Simulation summary

| formula | symmetry | case | method | remark | net spin moment of the cell [μB] | largest spin moment on one atom [μB] |
|---|---|---|---|---|---|---|
| gallium monoarsenide | - | neutral Ga vacancy defect (Vac_{Ga}), 32-atom cell | PBE+D3(BJ) | doubtful: the moment doesn't fit the electron count, so bands are partly filled on this k-mesh | 1.666 | 0.103 |
| Mg2CdZnO4 | Pm | Fe substituting for Zn, under -1% of biaxial strain in the (001) plane (on the ordered crystal's own axes), 1 in 4 | PBEsol | doubtful: the moment doesn't fit the electron count, so bands are partly filled on this k-mesh | 4.4 | 3.691 |